Task: estimate the DFT-r2SCAN result for a Cd atom occupying an Ag lattice site in L12 Ag3In (1 out of 24) (remark: doubtful).
Answer: substitution energy E_sub 0.01 eV

Q: What does PET-OMAD-S (machine-learned potential) give for an Al atom occupying an Ir lattice site in rutile-type iridium dioxide (1 out of 8)?
A: The substitution energy E_sub is -5.40 eV.

Q: What does vdW-DF-C09 give for an Al atom occupying a Sc lattice site in rhombohedral InScGa2O6 (space group R3) (1 out of 4) (remark: doubtful: it includes the strain energy of another functional's geometry)?
A: The substitution energy E_sub is 1.84 eV.

Q: What does DFT-PBEsol give for a Sn atom occupying an Al lattice site in rhombohedral CdInAlO4 (space group R3m) (1 out of 4)?
A: The substitution energy E_sub is 3.86 eV.

Q: What does DFT-PBE give for a Ge atom occupying a B lattice site in trigonal AlBN2 (space group P3m1) (-1% biaxial strain in the (0001) plane, 1/9 doping) (remark: doubtful: it includes the strain energy of another functional's geometry)?
A: The substitution energy E_sub is 3.81 eV.

Task: estimate the DFT-r2SCAN result for a N atom occupying an O lattice site (site 1 of 2) in rhombohedral yttrium orthoscandate (space group R32) (1 out of 18).
Answer: substitution energy E_sub 5.44 eV

Task: estimate the PET-OMat-S (machine-learned potential) result for a Pb atom occupying a Ba lattice site in cubic barium difluoride (1 out of 8).
Answer: substitution energy E_sub 4.46 eV

Q: What does MACE-MPA-0 (machine-learned potential) give for a Cl atom occupying a S lattice site (site 3 of 3) in monoclinic ordered MoS0.75Te1.25 (space group Cm) (1 out of 6) (remark: doubtful: it includes the strain energy of another functional's geometry)?
A: The substitution energy E_sub is 0.30 eV.

Q: What does DFT-PBE give for an Al atom occupying a Si lattice site (site 4 of 4) in monoclinic ordered Si0.5Ge0.5 (space group Pm) (1 out of 16)?
A: The substitution energy E_sub is 0.47 eV.

Task: estimate the DFT-r2SCAN result for a Bi atom occupying a Te lattice site (site 6 of 6) in trigonal ordered MoSe0.5Te1.5 (space group P3m1) (1 out of 18) (remark: doubtful: it includes the strain energy of another functional's geometry).
Answer: substitution energy E_sub 1.46 eV

Task: estimate the PBE+D3(BJ) result for a Sb atom occupying a Te lattice site in trigonal ordered GaTe0.25Se0.25S0.5 (space group P3m1) (1 out of 4).
Answer: substitution energy E_sub 0.88 eV

Task: estimate the MACE-MPA-0 (machine-learned potential) result for B substituting for N in rock-salt TiN (space group Fm-3m) (1 in 16).
Answer: substitution energy E_sub 1.92 eV

Q: What does WC give for a Cd atom occupying a Ga lattice site in cubic Be4ReGa (space group F-43m) (1 out of 4) (remark: doubtful: it includes the strain energy of another functional's geometry)?
A: The substitution energy E_sub is 1.22 eV.

Task: estimate the DFT-PBE result for a substitutional Pd dopant in platinum (1 out of 27).
Answer: substitution energy E_sub -0.11 eV

Q: What does rVV10 give for P substituting for Te in Ti2CTe2 (space group I4/mmm) (1 in 10)?
A: The substitution energy E_sub is 0.24 eV.

Task: estimate the PBE+D3(BJ) result for a Bi atom occupying a Ta lattice site in hexagonal TaMoS4 (space group P-6m2) (1 out of 4).
Answer: substitution energy E_sub 5.25 eV